Calculated properties

## a-InGaZnO (In:Ga:Zn = 2:3:1), Ga atom (bonded to 4 O; 3.43 Å from the defect) at interstitial H (charge +1; as a hydroxyl; nearest metals Ga at 2.4 Å, Ga at 2.7 Å, Ga at 2.7 Å, Ga at 3.4 Å and In at 3.5 Å)
DFT-r2SCAN results
remark: such values missed their lab check; a learned potential made the glass
⁷¹Ga quadrupole coupling C_Q (eQV_zz/h): 24.8 MHz
η_Q: 0.31

## glassy Ga2O3, O atom (bonded to 3 Ga; 3.31 Å from the defect) at an O vacancy holding one H (charge +1; as H on metal; the missing O was bonded to 3 Ga; nearest metals Ga at 1.7 Å, Ga at 2.1 Å, Ga at 2.3 Å, Ga at 3.3 Å and Ga at 3.3 Å)
DFT-r2SCAN results
remark: not checked against measurements; a learned potential made the glass; without the cell's charged background, about 0.2 eV higher per unit of positive charge; with the core hole its sign may differ
initial-state O 1s core-level shift (CLS) from the mean O binding energy in the defect-free film: 0.43 eV
initial-state chemical shift of the O 1s XPS binding energy from the same atom's defect-free value: 0.17 eV

## interstitial Rh atom in a-SiOₓ (x = 1.75), charge 0, mean over cells
DFT-r2SCAN results
remark: not checked against measurements; the glass is a bond-switching model
migration energy barrier to a distance of 10 Å, referenced to the lowest site: 2.09 eV

## SiO2/Si0.75Ge0.25(001) strained to Si, Si atom (bonded to 4 O at 1.60 to 1.65 Å; 4.8 Å from the defect's centre; 3.0 Å into the amorphous SiO2 from the interface) at interstitial H (charge +1; 4.8 Å into the amorphous SiO2 from the interface) in a stack
PBEsol ΔSCF on HSE06 geometries results
remark: atoms' shifts narrowly missed their lab check; one small model of the interface; the alloy is an ordered stand-in; the frozen core made Si's shifts 12% too large in test molecules
Si 2p core-level shift (CLS) referenced to the same atom in the defect-free cell: 0.62 eV
Si 2p core-level shift in the initial-state approximation, with respect to the same atom in the absence of the defect: 0.64 eV
final-state contribution to the Si 2p core-level shift relative to the same atom without the defect: -0.02 eV

## zinc-blende InP in F-43m, Rh on In's site, net spin 0 μB at charge +2 and 1 μB at charge +1
DD-r²SCAN results
remark: such values missed their lab check
0 K emission peak width (FWHM) for capture of a CBM electron by the +2 charge state: 0.14 eV

## solid Hf(C5H15N2Si)3Cl (C5H15N2Si has SMILES CN(C)[N-][Si](C)(C)C), molecular crystal, space group P21/c, 4 formula units per primitive cell, hypothetical packing copied from the Zr analogue
rev-vdW-DF2 results
remark: this method missed its lab check on differences between like compounds; this functional's sublimation energies depend on the pseudopotentials
energy of sublimation in the static-lattice approximation: 139.5 kJ mol⁻¹
enthalpy of sublimation at 298 K, estimated as the static sublimation energy minus 2RT: 134.5 kJ mol⁻¹
energy cost of breaking up the lattice into free molecules without geometry relaxation: 147.8 kJ mol⁻¹
negative of the intramolecular strain energy in the crystal: -8.3 kJ mol⁻¹

## α-cristobalite SiO2(101) with 4.9 single silanols per nm², Hf atom (in C7H14HfN3; bonded to 3 N and 5 C, and to O of the surface) of the adsorbed product of the step O-Hf(C5H5)(NMe2)2* + N2H4 → O-Hf(C5H5)(NMe2)(NHNH2)* + HNMe2 (earlier: HfCp(NMe2)3 binds at O-H and loses NMe2 as HNMe2), coverage 0.61 per nm²
r²SCAN on r²SCAN+rVV10 geometries results
remark: the product may have lower forms
ground-state partial charge on Hf from Bader analysis: 2.37 e
Bader charge on Hf in the core-hole state, including the charge of the hole: 2.37 e
ΔN_Bader of the adsorbate (core-hole state minus ground state, overestimates charge transfer): 0.21

## second transition state in the aqueous cleavage of the Si-Si bond of SiH2-SiH2 in the ring SiH2(SiH2)4 (a cluster model of amorphous silicon) by OH⁻, 3 further explicit waters, etchant at 1 mol/L, associative path; at this point: Si-Si breaks
ωB97M-V/SMD//B3LYP-D4 results
Si-Si WBO (bond to leaving group): 0.74
central Si atomic charge (IAO): 0.60 e
leaving-silicon IAO charge: 0.01 e

## bare (111)-oriented iridium surface, ordered monolayer of the phosphonic acid C10H6F17O3P (R-PO(OH)2 → RPO3H* + ½ H2, R = 1H,1H,2H,2H-perfluorodecyl), 2.24 molecules per nm², 1 per cell
optB88-vdW on rev-vdW-DF2 geometries results
remark: not checked against measurements; a thicker slab probably binds a little more strongly
per-molecule reaction energy ΔE_r (from the uncoated surface and gaseous reactant, ΔE_r < 0 favorable): -2.07 eV

## bare (111)-oriented palladium surface, surface Pd atom (bonded to 9 Pd, and to N of the adsorbate; 0.2 Å above the adsorbate-free surface's top heavy atom; one of 2 alike) beside the adsorbed product of the step Ti(NMe2)4 → Ti(NMe2)3* + NMe2*, coverage 0.95 per nm²
r²SCAN+rVV10 results
remark: the product may have lower forms
min. Pd-Pd bond distance: 2.70 angstrom
longest Pd-Pd bond distance: 2.90 angstrom
palladium–nitrogen bond distance to the adsorbate: 2.19 angstrom

## a-InGaZnO (In:Ga:Zn = 3:1:1), In atom (bonded to 6 O at 2.11 to 2.41 Å), defect-free, quenched sample 6
LAK on r²SCAN geometries results
remark: such values missed their lab check, which had only other elements; a learned potential made the glass
C_Q(¹¹⁵In): -94 MHz

## F occupying the oxygen site in a-InGaZnO4, at an O site originally bonded to Ga at 1.86 Å, In at 2.17 Å, Zn at 2.18 Å, Zn at 2.19 Å
DFT-r2SCAN results
remark: a learned potential made the glass; not checked against measurements; one site in one model
Fermi level, counted upwards from the conduction band minimum, at which the ion takes two electrons and parts into a neutral O vacancy and a distant ion (charge +1): 0.73 eV

## alpha-aluminum oxide in R-3c, point defect Ru_Al, charge +2, spin 3/2, about C3 symmetry, nucleus: Al with 6 O at 1.80 to 2.06 Å, 2.88 Å from the atom with the most spin, mean of 3 alike
r²SCAN on HSE06 geometries results
remark: the isotropic part lacks core polarization
²⁷Al Fermi contact coupling A_iso: 4.73 MHz
axial part b of the aluminum-27 hyperfine interaction (A∥ = A_iso + 2b): 0.97 MHz

## ditantalum nitride in P-3m1, free-standing 3.92 nm thick (0001) film, 24 atomic layers, both faces Ta-terminated and cut 1.26 Å above the next N layer, 300 K, current along [11-20], by projection on atomic spheres
DFT-r2SCAN results
surface-state fraction G_SS/G of the ballistic conductance (states over 75% localised within 5 Å of the surface): 0.0 %

## α-gallium nitride, point defect Sr_Ga, charge +1, spin 1, about Cs symmetry, nucleus: Ga with 4 N at 1.91 to 1.99 Å, 1.99 Å from the atom with the most spin, mean of 2 alike
DFT-HSE06 results
remark: the isotropic part lacks core polarization
⁶⁹Ga isotropic hyperfine coupling: -36.4 MHz
dipolar hyperfine coupling T(⁶⁹Ga) (A∥ = A_iso + 2T): -1.14 MHz

## MgSiO3 with an amorphous structure, one Ar atom, at one cell's lowest site, centred 2.3 Å from the nearest atom of the undisturbed glass, closest contact Ar to O 2.86 Å
r²SCAN on r²SCAN+rVV10 geometries results
remark: not checked against measurements; a learned potential made the glass; bonds of the glass change
ΔE_sol (free gas → dissolved state, negative if exothermic): 0.46 eV